r²SCAN run on Ti3RhGe2 [Immm, no. 71] finished: Ti 3d electron count per atom (filled states) = 2.9, occupied Ti 3d band center relative to the Fermi level = -1.97 eV, Rh 4d electron count per atom (filled states) = 8.3, occupied Rh 4d band center relative to the Fermi level = -3.55 eV, Ge 4s electron count per atom (filled states) = 1.4, occupied Ge 4s band center relative to the Fermi level = -9.50 eV
r²SCAN run on NaLiHSiB3O8 [P21/c] finished: band gap pressure coefficient = 100 meV/GPa, theoretical hydrostatic deformation potential of the gap (dE_g/dlnV) = -5.70 eV, theoretical derivative of the smallest direct gap with respect to ln V = -5.70 eV, bulk modulus (K) = 56.9 GPa
HSE06 run on RbPaVO5 [C2/c, no. 15] finished: theoretical bandgap energy = 2.23 eV
r²SCAN run on Hf2NiGeSi [C2/m] finished: theoretical band gap including spin-orbit coupling = 0.00 eV
HSE06 run on C2H7BaO8P [P2_1/c, no. 14] finished: theoretical direct band gap = 6.90 eV, theoretical band gap including spin-orbit coupling = 6.81 eV
r²SCAN run on AgScSe2 [P-42_1m, no. 113] finished: shear modulus = 29.7 GPa, elastic modulus = 77.5 GPa, Poisson coefficient = 0.30, mass density = 5.88 g/cm^3, bulk modulus (K) = 65.5 GPa, elastic anisotropy (universal index) = 0.30; vs experiment: AgScSe2 (orthorhombic, AgErSe2 type, P212121): density = 5.33 g/cm³ (X-ray density)
r²SCAN run on Y6Ni2Pt [Immm, no. 71] finished: D(E_F) with spin-orbit interaction = 0.75 per eV per atom, cohesive energy per atom with spin-orbit coupling (SOC) = 4.78 eV/atom
r2SCAN+U+rVV10 run on NiCl2·4H2O [P2_1/c, no. 14] finished: VB1–VB2 splitting in the spin channel of the VBM = 0.00 eV